First-principles data

Crystal	Symmetry	Case	Method	Remark	Result
quartz (SiO2)	P3221	zinc at the silicon position (Zn_Si), spin state with total moment 2 μB for defect charge +2 and 1 μB for defect charge +1	HISS	it has rearranged away from the named sites; the same atoms are lower as another defect; the spin is unsure; this method missed its lab check	(+2/+1) level relative to the valence band maximum 0.77 eV; (+2/+1) level's depth below the conduction band minimum 8.20 eV
amorphous InGaZnO4 (cooled at 270 K/ps)	-	Ga atom (with a share of the trapped electrons; neighbours O at 1.83, 1.86 and 1.89 Å; nearest metal In at 2.63 Å; 3.99 Å from the defect) at interstitial H (charge -1; as a hydroxyl; nearest metals Ga at 2.2 Å, Ga at 2.3 Å, Ga at 2.6 Å, Zn at 2.7 Å and Ga at 2.8 Å)	HSE06 ΔSCF on r²SCAN geometries	not checked against measurements; a learned potential made the glass; metals trap two of the electrons, and in HSE06 such forms are almost never as stable as charge +1; includes a lasting rearrangement of the glass; without the cell's charged background, about 0.2 eV higher per unit of positive charge	Ga 2p chemical shift in binding energy, referenced to the average of all Ga sites in the defect-free film -0.45 eV
free-standing HfO2 slab (parent phase: polar orthorhombic Pca21, orientation: (010), cation layers: 2)	-	polar axis [001], F-substituted surfaces, 2 O per 26 Å² on each face exchanged for 2 F apiece	r²SCAN+rVV10	not checked against measurements; the film left that phase as it relaxed, and what it became depends on the search	cation-plane spacing d(1–2), numbered from the outermost plane, mean of top and bottom 2.803 angstrom
bond cleavage in adsorbed SiIN(C(CH3)(NCH(CH3)2))(CH(CH3)2) yielding the adsorbates SiN(C(CH3)(NCH(CH3)2))(CH(CH3)2) and I on NiSi(111) with mixed Ni/Si termination	-	-	RPBE//rev-vdW-DF2	not checked against measurements; the surface itself rearranges	energy change of the surface reaction, each species adsorbed on its own -1.62 eV
the reaction C2H2* → 2 CH* on Ru(0001) precovered with 3.9 O per nm²	-	1.02 nm² cell	rev-vdW-DF2	this method missed its lab check on clean surfaces' barriers; any barrier to entering the layer is left out	transition-state energy relative to the gas-phase reactant -1.81 eV
diamond cubic Si	Fd-3m	vacancy of Si next to interstitial Li, charge +1, spin 1, about Cs symmetry, nucleus: Si with 3 Si at 2.31 to 2.35 Å and 1 Li at 2.46 Å, with the most spin, mean of 2 alike	r²SCAN on HSE06 geometries	-	local spin population from Voronoi analysis 0.351 electrons
rutile TiO2 with 7 Sn for Ti in 8 formula units	-	one quasi-random cell, stress-free, space group Immm, the ideal rutile cell's axes a ≤ b, single domain at 0 K and fixed strain	DFT (PBEsol)	the same calculation in r2SCAN+rVV10 missed its lab check; undoped rutile TiO2 comes out much too soft	lowest principal value of the static dielectric constant κ 14.5; second-largest principal static dielectric constant 18.1; max. principal static k-value 20.0
surface reaction Al(N(CH3)2)3Cl(ads) → Al(N(CH3)2)2Cl(ads) + N(CH3)2(ads) on CoAl(110) with mixed Al/Co termination	-	-	r²SCAN+rVV10//rev-vdW-DF2	the same calculation in rev-vdW-DF2 missed its lab check; the program warned about an electronic state; the slab's lower magnetic state isn't used	activation energy (E_a) relative to the adsorbed reactant state 0.28 eV
a regular Hf-O bond near the interface of amorphous HfO2 on amorphous In3GaZn2O8	-	0.8 Å into the amorphous HfO2 from interface 1, total charge 0, reaction: Hf-O + H2 → Hf-H + H-O	RPBE + transition-state theory with a kT/h prefactor	one path at one site in one model; not checked against measurements	decadic logarithm of the forward rate constant in 1/s, corrected for zero-point energy, at 125 °C 6.0; decadic logarithm of the forward rate constant in 1/s, corrected for zero-point energy, at 400 °C 9.1; log10(k_reverse [s⁻¹]) at 125 °C, incl. ZPE 7.7; log10(k_reverse [s⁻¹]) at 400 °C, incl. ZPE 10.0
interstitial N segregated to the IrAl(110)/WC-structured TaN(0001) interface with Ta termination of the TaN	-	area per solute 1.14 nm², supercell with 9:16 surface cells, rotation angle 5.9°, in-plane strains in TaN of -0.4% and -4.2%	DFT (PBEsol)	not checked against measurements; an idealized interface, with no sites tried inside the TaN	ground-state-site segregation energy from an interstitial site in bulk IrAl (negative if energetically favourable) -3.69 eV
BCl3 on Mo(111)	-	-	r²SCAN+rVV10//rev-vdW-DF2	the same calculation in rev-vdW-DF2 missed its lab check	E_ad (negative = bound) -2.89 eV; formation energy (gas-phase references: HCl, BH3, H2) -5.30 eV
antipolar orthorhombic (Pbca) Hf0.5Zr0.5O2 with La on 12.5% of the cation sites, Ti on 6.25% of the cation sites and compensating vacancies on 3.12% of the O sites	-	stress-free, one quasi-random Hf13Zr13La4Ti2O62 cell	r2SCAN meta-GGA	not checked against measurements	pseudocubic short-axis length 5.087 angstrom; median of the three pseudocubic lattice parameters 5.169 angstrom; longest pseudocubic lattice constant 5.292 angstrom
gaseous RuO2F⁺	-	cation of: fluorodioxoruthenium	ωB97M-V//ωB97X-D3(BJ)	a ground state's spin is unsure	lowest-energy spin multiplicity 3
the gas-phase reaction LaCp3 → LaCp2 + Cp	-	-	ωB97M-V//PBE0-D3(BJ)	not checked against measurements	bond-breaking enthalpy at 298 K 432.7 kJ mol⁻¹; reaction Gibbs free energy at 298 K and 1 bar 373 kJ mol⁻¹; reaction Gibbs free energy at 500 K and 1 bar 331 kJ mol⁻¹; reaction Gibbs free energy at 700 K and 1 bar 290 kJ mol⁻¹
gaseous NF2Cl	-	name: chlorodifluoroamine	ωB97M-V//ωB97X-D3(BJ)	-	vertical ionization potential 12.06 eV
freestanding (111)-oriented nonpolar Pbcn ZrO2 thin film with a thickness of 5 cation layers	-	indexed using lattice constants 5.0 × 5.6 × 5.2 Å, uncoated, variable-cell relaxation in plane, as-cut area basis	r²SCAN on r²SCAN+rVV10 geometries	not checked against measurements; the Pbcn crystal isn't quite a minimum; the film left that phase as it relaxed, and what it became depends on the search	surface excess energy per unit area relative to the parent crystal, averaged over both sides 0.727 J/m2; energy with respect to the bulk monoclinic (P21/c) phase 344.6 meV per cation; absolute value of the vacuum-level discontinuity across the film 0.00 eV